{"formula": "NaCuVO4", "sg": "P4322", "xc": "PBE+U", "formation enthalpy [eV atom⁻¹]": -1.79}
{"formula": "Ba2O9Sn3Sr", "sg": "P4/mmm, no. 123", "xc": "PBEsol", "formation enthalpy [eV atom⁻¹]": -2.33}
{"formula": "Co4Ni4Si3Ge", "sg": "Pm", "xc": "PBE", "formation enthalpy [eV atom⁻¹]": -0.42}
{"formula": "GeRu2Si", "sg": "P4/mmm, no. 123", "xc": "SevenNet-l3i5 (machine-learned potential)", "formation enthalpy [eV atom⁻¹]": -0.42}
{"formula": "H6MgRb2Zn", "sg": "Fm-3m, no. 225", "xc": "PET-OMat-S (machine-learned potential)", "formation enthalpy [eV atom⁻¹]": -0.13}
{"formula": "GeO4Sn", "sg": "Pmn21, no. 31", "xc": "LDA", "formation enthalpy [eV atom⁻¹]": -1.88}
{"formula": "Al2CoCu", "sg": "Cmmm, no. 65", "xc": "PBE", "remark": "doubtful: it includes the strain energy of another functional's geometry", "formation enthalpy [eV atom⁻¹]": -0.23}
{"formula": "AlInN2", "sg": "Pm, no. 6", "case": "Pm-ordered, unlike-pair fraction 44%", "xc": "SCAN", "remark": "doubtful: it includes the strain energy of another functional's geometry", "formation enthalpy [eV atom⁻¹]": -0.49}
{"formula": "HgZnSeTe", "sg": "R3m", "xc": "LDA", "formation enthalpy [eV atom⁻¹]": -0.26}
{"formula": "fluorite O2Ti", "experimental value": "O2Ti (rutile, P42/mnm): formation enthalpy -218 kcal/mol, or -3.151 eV/atom (298 K)", "xc": "rSCAN", "formation enthalpy [eV atom⁻¹]": -3.04}
{"formula": "PbSSeZn", "sg": "P3m1, no. 156", "xc": "PBEsol", "remark": "doubtful: it includes the strain energy of another functional's geometry", "formation enthalpy [eV atom⁻¹]": -0.45}
{"formula": "Hf3O8Si", "sg": "Cmmm, no. 65", "xc": "MACE-MPA-0 (machine-learned potential)", "formation enthalpy [eV atom⁻¹]": -3.38}